Q: What does r²SCAN give for the Ti₆AuSb (110) surface (space group Pm3̄, cubic)?
A: The E_surf is 2.00 J/m^2.

Q: What does r²SCAN give for Bi₃GaS₆ (space group Cmc2₁, orthorhombic)?
A: The bulk elastic modulus is 51 GPa.

Q: What does r²SCAN give for Sc₂Si (space group I4/mcm, tetragonal)?
A: The calculated VBM–CBM gap is 0.00 eV.

Q: What does r²SCAN give for the (201) surface of Mg3Pd3Au2 (space group Pbam)?
A: The workfunction is 4.33 eV.

Task: estimate the r²SCAN result for the Tl₂PbBi (102) surface (space group P4mm, tetragonal).
Answer: E_surf 0.30 J/m^2

Task: estimate the r²SCAN result for the Y₁₆Zn₇PdS₃₂ (111) surface (space group P4̄3m, cubic).
Answer: E_surf 0.70 J/m^2

Task: estimate the r²SCAN result for MnNi6Ge (space group P4/mmm).
Answer: net magnetization 0.81 μ_B/atom

Q: What does r2SCANh give for Cu₇InCr₈O₃₂ (space group P1̄, triclinic)?
A: The maximum magnetic moment on an individual atom is 0.70 μ_B and the saturation magnetization is 0.12 T.

Task: estimate the r2SCAN+rVV10 result for YScAl (space group Cmcm, orthorhombic).
Answer: cell volume per atom 23.8 Å³ per atom

Task: estimate the r2SCAN+U result for the TiVO₄ (101) surface (space group C222₁, orthorhombic).
Answer: E_surf 0.70 J/m^2

Task: estimate the HSE result for Ba2SrV2O8 (space group R3m).
Answer: calculated VBM–CBM gap 5.35 eV

Q: What does r²SCAN give for Pd₇Ag₆ (space group R3̄m, rhombohedral)?
A: The mass per unit volume is 10.67 g/cc, the energy above the convex hull of competing phases is 88 meV atom⁻¹, the cohesive energy E_c is 3.51 eV/atom and the density of states at the Fermi level is 0.65 per eV per atom.

Q: What does r²SCAN give for the (331) surface of Ru2NbAl (space group Fm-3m)?
A: The E_surf is 3.10 J/m^2.

Q: What does r²SCAN give for the Mg₂Pt (211) surface (space group I4/mcm, tetragonal)?
A: The E_surf is 1.23 J/m^2.

Q: What does r2SCAN+rVV10 give for MoTeSe (space group Pnma, orthorhombic)?
A: The mass per unit volume is 7.13 g/cc, the energy above the convex hull of competing phases is 15 meV atom⁻¹ and the cohesive energy E_c is 4.25 eV/atom.

Q: What does r²SCAN give for MnCuAl₂ (space group I4/mmm, tetragonal)?
A: The bulk elastic modulus is 109 GPa.

Task: estimate the r²SCAN result for pyrargyrite (Ag3SbS3) (space group R3c).
Answer: modulus of rigidity (G) 7 GPa and elastic modulus (E) 19 GPa

Task: estimate the r2SCAN+rVV10 result for Sc₅AsS₄ (space group Immm, orthorhombic).
Answer: ΔE_f -2.05 eV/atom

Task: estimate the r2SCAN+rVV10 result for Tl3BiTe2 (space group I4/mmm).
Answer: mass per unit volume 9.38 g/cc, energy above the convex hull of competing phases 219 meV atom⁻¹, cohesive energy E_c 2.54 eV/atom and density of states at the Fermi level 0.41 per eV per atom

Q: What does r²SCAN give for Ta₃S₄ (space group P6₃/m, hexagonal)?
A: The bulk elastic modulus is 103 GPa.

Q: What does r2SCAN+rVV10 give for CsCuS₄ (space group P2₁2₁2₁, orthorhombic)?
A: The net magnetization is 0.00 μ_B/atom.

Q: What does r²SCAN give for HfCuSi₂ (space group P4/nmm, tetragonal)?
A: The mean E_vac for a set of vacancies is 2.00 eV.

Q: What does r²SCAN give for monoclinic Lu₄Al₂O₉?
A: The bulk elastic modulus is 151 GPa.

Q: What does GGA-PBEsol give for Cd₈Si₈Sb₁₅Te (space group C2, monoclinic)?
A: The bulk elastic modulus is 47 GPa.

Q: What does r²SCAN give for Sc₂Fe₃Si (space group P6₃/mmc, hexagonal)?
A: The calculated VBM–CBM gap is 0.00 eV.

Task: estimate the r2SCAN+rVV10 result for the (221) surface of Sc3BO6 (space group Cmc21).
Answer: E_surf 1.45 J/m^2

Task: estimate the derived from HSE06, and from the study of doping limits (r2SCAN, against HSE06's band edges) result for Zn2GeSe4 (space group I-4).
Answer: width of the Fermi-level window between the doping limits 1.43 eV

Q: What does HSE give for a neutral O monovacancy (VO) in pyrochlore Tm₂Sn₂O₇ (remark: 4f moments left out)?
A: The total magnetic moment change ΔM upon vacancy formation is 0.00 μ_B.

Task: estimate the r2SCAN+rVV10 result for InSiSe₃ (space group R3̄, rhombohedral).
Answer: E_b (hydrogenic donor) 16.6 meV, effective Bohr radius of a hydrogenic donor 36.2 Å and effective static dielectric constant seen by a point charge 12.2

Task: estimate the r²SCAN result for LiAg₃ (space group I4/mmm, tetragonal).
Answer: net magnetization 0.00 μ_B/atom

Q: What does the RPA on formation and cohesion (on r2SCAN's orbitals) give for Ta₂Co₃Si (space group P6₃/mmc, hexagonal)?
A: The RPA atomization energy per atom is 5.99 eV/atom.

Q: What does r2SCAN+U give for the (110) surface of CuCrTeO6 (space group Pnn2)?
A: The workfunction is 6.78 eV.